DFT results

When LuNi3Si2 (P6/mmm) (+1% biaxial strain in the (0001) plane) is calculated with PET-OMAD-S (machine-learned potential), the mean atomic volume is 13.4 Å³/atom.
We ran PBEsol+SOC on Co3Si (Pm-3m) (spins ferromagnetic) and found that its net magnetization is 0.26 μB/atom.
When Rb2TlScCl6 (P4/mmm) is calculated with rev-vdW-DF2, the density of states within about 0.2 eV of the Fermi energy is 0.171 states/eV per atom.
When Pt5NiP (P4/mmm) is calculated with SOGGA11, the E_f is -0.22 eV per atom.
We ran PET-OMat-S (machine-learned potential) on CoAgCu6 (Pmm2) and found that its VRH shear modulus G is 44.13 GPa, its E_Hill is 119.6 GPa, its Poisson's ratio (Voigt–Reuss–Hill average) is 0.355, its longitudinal acoustic velocity (polycrystalline average) is 4.648 km s⁻¹, its v_t (polycrystal) is 2.203 km s⁻¹ and its elastic-constant Debye temperature T_D is 317.9 K.
We ran rMS-RPBEl on Mg2LaTaO6 (R-3) (at 10 GPa) and found that its median of the optical transition energies is 8.693 eV.
When Si2HCl5 (P21/c) (+2.4% uniaxial strain along [001]) is calculated with PBE0, the calculated E_g^dir is 6.925 eV.
When Ca3CdS4 (Pmmm) is calculated with mBJ, the optical absorption threshold at 10 per micron is 4.172 eV, the reflectance at 589 nm is 15.19 %, the refractive index at 589 nm is 2.277, the k (589 nm) is 0.000, the refractive index at 193 nm is 2.341 and the k (193 nm) is 1.584.
When Cd2HgZnS4 (Pm) (Pm order with 62% unlike pairs) is calculated with r2SCAN meta-GGA, the unit-cell parameter a is 6.678 Å, the lattice constant b is 4.063 Å, the unit cell dimension c is 7.085 Å, the ρ_calc is 5.347 g/cm^3 and the average nearest-neighbor distance ⟨d_NN⟩ is 2.446 Å.
When Mg4Sc6HfZr (I4/mmm) is calculated with r2SCAN meta-GGA, the unit-cell parameter a is 4.612 Å, the unit cell dimension c is 26.57 Å, the ρ_calc is 3.741 g/cm^3, the average nearest-neighbor distance ⟨d_NN⟩ is 3.174 Å, the min. Mg–1NN distance is 3.184 Å and the maximum first-shell Mg–neighbour separation r_max is 3.261 Å.
When Mg2V2O7 (P-1) is calculated with DFT (PBEsol) (remark: doubtful), the electron effective mass m* is 5.27 m_0.
When Co3Ga2SnGe (C2/c) (no spin) is calculated with r2SCAN+rVV10 (remark: doubtful: it includes the strain energy of another functional's geometry), the E − E(FM start) is 64.75 meV per Co atom.
We ran DFT (PBEsol) on YGaGe (P63/mmc) and found that its E_f is -0.68 eV per atom.
When BaAuSn (P63/mmc) is calculated with PET-OMat-S (machine-learned potential), the bulk modulus K is 39 GPa.
When MgHg2ZnSe4 (R3m) is calculated with r2SCAN meta-GGA, the E_f is -0.67 eV per atom.
We ran WC on MnRhNiIn (Pmmm) and found that its density of states within about 0.2 eV of the Fermi energy is 0.409 states/eV per atom, its average Fermi velocity is 4.409 10⁵ m/s, its spin polarization P close to the Fermi level is -6.51 % and its maximum site-projected spin moment is 3.641 Bohr magnetons.
We ran LC-ωPBE on Pb6Cd4Se4TeS5 (Pm) (-4.5% uniaxial strain along [100], other dimensions held) and found that its calculated E_g^dir is 4.405 eV.
When CaZnAsH (R-3m) is calculated with AM05 (remark: doubtful: it includes the strain energy of another functional's geometry), the E_f is -0.66 eV per atom.
We ran PBEsol+D3(BJ) on CBrN (Pmmn) (+0.8% biaxial strain in the (010) plane) and found that its calculated E_g^dir is 5.536 eV.
When InAl3BP5 (R3m) (on the lattice of InAl3BAs5) is calculated with r2SCAN meta-GGA, the optical absorption threshold at 10 per micron is 2.538 eV, the reflectance at 589 nm is 30.32 %, the refractive index at 589 nm is 3.445, the k (589 nm) is 0.139, the refractive index at 193 nm is 1.416 and the k (193 nm) is 2.642.
When La4Zn2Ga (R-3m) is calculated with PET-MAD-S 1.6 (machine-learned potential) (remark: without LO-TO splitting), the highest Γ-point phonon frequency is 131 cm-1.
We ran BEEF-vdW on CuCoSnSe4 (Imma) and found that its mean atomic volume is 22.0 Å³/atom.
We ran PET-OMat-S (machine-learned potential) on AgAu7CuSn2 (Cm) (-1.5% uniaxial strain along [100]) and found that its mean atomic volume is 19.2 Å³/atom.
When Sr6Pt2Au (P-31m) (+2.4% biaxial strain in the (0001) plane) is calculated with r2SCAN meta-GGA, the lattice strain Δd/d_0 of the (0001) planes is -2.203 %.